Simulation summary

When O4TiV in Cmmm, no. 65 ((100) plane strained biaxially by +2.4%) is calculated with DFT-LDA, the calculated band gap Eg is 0.00 eV.

When unstrained NiF2 (P42/mnm) is measured, the band gap is 9.0 eV. When rutile nickel fluoride ((001) plane strained biaxially by -1.2%) is calculated with LAK, the calculated band gap Eg is 3.45 eV.

We ran r2SCAN meta-GGA on AlAs3GaIn in P3m1, no. 156 and found that its calculated band gap Eg is 0.60 eV.

When Ge3N8Si3 in R-3m, no. 166 ((0001) plane strained biaxially by +1.5%) is calculated with HSE06 hybrid DFT, the calculated band gap Eg is 3.68 eV.

We ran DFT-LDA on LiO2Ti in R-3m, no. 166 (cell parameters taken from LiAlO2) and found that its calculated band gap Eg is 0.00 eV.

We ran HSE06 hybrid DFT on Si5Sn3 in Cmm2, no. 35 (under uniaxial strain of +2% in the [100] direction, other dimensions fixed) and found that its calculated band gap Eg is 0.41 eV.

We ran r2SCAN meta-GGA on NbP2Ta in Pmm2, no. 25 ((010) plane strained biaxially by -1.5%) and found that its calculated band gap Eg is 0.00 eV.

We ran DFT (PBEsol) on HfNbO4 in Pmn21, no. 31 and found that its calculated band gap Eg is 0.00 eV.